a free-standing (-101) film of 8 cation layers cut from monoclinic (P21/c) Hf0.5Zr0.5O2, Hf and Zr in alternate planes, with 1 × (3 O replaced by 2 N) on each face per 35 Å² cell by r²SCAN+rVV10 (remark: not checked against measurements) -> average net cation charge from Bader analysis in cation layer 1 from the surface, mean of both surfaces 2.50 e, average net cation charge from Bader analysis in cation layer 2 from the surface, mean of both surfaces 2.55 e, average net cation charge from Bader analysis in cation layer 3 from the surface, mean of both surfaces 2.63 e, average net cation charge from Bader analysis in cation layer 4 from the surface, mean of both surfaces 2.67 e